DFT results

At the r2SCAN level, tetragonal Hf3Ba4PoO12 (I4/m, No. 87) (remark: or more) shows an electron effective mass in the heaviest direction of 50 m_e.

According to a calculation of effective masses (r2SCAN on HSE06's structure, without spin-orbit coupling), tetragonal barium orthotitanate (I4/mmm, No. 139) (remark: or more) has an electron effective mass in the heaviest direction of 50 m_e.

At the a calculation of effective masses (r2SCAN on HSE06's structure, without spin-orbit coupling) level, CaMg4O5 (R-3m) (remark: or more) shows an electron effective mass in the heaviest direction of 50 m_e.

According to r2SCAN, tetragonal ZrSrN2 (P4/nmm, No. 129) (remark: or more) has an electron effective mass in the heaviest direction of 50 m_e.

At the r2SCAN level, monoclinic AgCs2GeCl5 (C2/m, No. 12) (remark: or more) shows an electron effective mass in the heaviest direction of 50 m_e and an effective hole mass mh* along the direction of largest mass of 50 m_e.

According to r2SCAN, trigonal ZrLu2O2I4 (P3m1, No. 156) (remark: or more) has an electron effective mass in the heaviest direction of 50 m_e and an effective hole mass mh* along the direction of largest mass of 50 m_e.

At the r2SCAN level, tetragonal FeLi4Sb2 (P4/nmm, No. 129) (remark: or more) shows an electron effective mass in the heaviest direction of 50 m_e.

At the r2SCAN level, monoclinic AuRbCl3 (C2/m, No. 12) (remark: or more) shows an electron effective mass in the heaviest direction of 50 m_e and a highest conduction- or valence-band effective mass m* in any direction with the r2SCAN functional of 50 m_e.